Tl2ReCl2Br4(110) in #12 (slab thickness = 17.2 Å) was studied in HSE06 hybrid DFT (remark: not the ground state), where its conduction band minimum below the vacuum level equals 4.31 eV.
A 2D sheet of MoReS3Te in #31 (2-layer) was studied in HSE06+D3(BJ) (remark: doubtful: the differences between the cells may be largely numerical noise or rounding), where its DOS near EF (about ±0.2 eV) equals 0.404 states/eV per atom.
Nb3Hg2 in I4/mmm was studied in r2SCAN meta-GGA, where its bulk modulus B equals 125 GPa.
TaWMo4(100) in #65 (slab thickness = 8.9 Å) was studied in EAM (force field), where its surface energy γ equals 2.26 J/m².
Within r2SCAN+SOC, Nb2Pt9Au in P4/mmm is found to have a DOS near EF (about ±0.4 eV) of 0.479 states/eV per atom.
The (110) surface of MnPt2Al in P4/mmm (12.1 Å film) was studied in r2SCAN meta-GGA (remark: not the ground state), where its magnetization M equals 1.11 μB per atom.
Within DFT (PBEsol), a neutral titanium-site vacancy in La5Ti2O12 in #12 (simulation box of 38 atoms) is found to have a DOS near EF (about ±0.4 eV) of 1.017 states/eV per atom.
Ta2TiNb3Pt2 in #5 was studied in HSE06 hybrid DFT, where its theoretical band gap equals 0.00 eV.
LiLa2O3H(010) in #71 (slab thickness = 7.5 Å) was studied in r2SCAN meta-GGA, where its ionization potential (IP) equals 4.53 eV.
WMoAl2N4(11-20) in #156 (slab thickness = 7.5 Å) was studied in DFT (PBEsol), where its surface energy γ equals 1.80 J/m².
O substituting for F (next to 8 F, 1 La, 1 Na and 2 Sr) in NaSrLaF6 in P3 (5.56% O) was studied in evGW0@r2SCAN (remark: doubtful), where its theoretical largest eigenvalue gap in the neighborhood of the Fermi level equals 6.059 eV.
Within DFT (PBEsol), Ni substituting for Co (site 3 of 3) in Ti2Co3Sn2 in R3m (1 in 12) is found to have a ΔE_sub of 0.01 eV.